Simulation summary

At the rev-vdW-DF2 on r2SCAN+rVV10 geometries level, one Xe atom in a-SiO2 (normal density, bond-switching model) (lowest-energy solute site in one amorphous cell, centred 3.67 Å from the nearest atom of the solute-free host, minimum solute–host separation r(Xe–O) = 3.69 Å) (remark: not checked against measurements; the glass is a bond-switching model) shows a solution energy (from the free gas, negative if bound) of -0.38 eV.
According to HSE06, N on O's site next to Ta on Hf's site in monoclinic HfO2 [P21/c] (charge -1, spin 1/2, on the O site with 4 Hf at a mean 2.20 Å, about C1 symmetry, nucleus: O with 3 Hf at 2.14 to 2.22 Å and 1 Ta at 2.18 Å, 2.18 Å from the atom with the most spin) has an isotropic ¹⁷O hyperfine coupling a of 0.68 MHz, an axial ¹⁷O hyperfine coupling b (A∥ = a + 2b) of -5.26 MHz, a quadrupole coupling eQVzz/h of ¹⁷O of -1.38 MHz, a field-gradient asymmetry η of 0.38, a net spin on the atom (in its Voronoi cell) of 0.050 electrons and a net p spin on the atom (in its PAW sphere) of 0.011 electrons.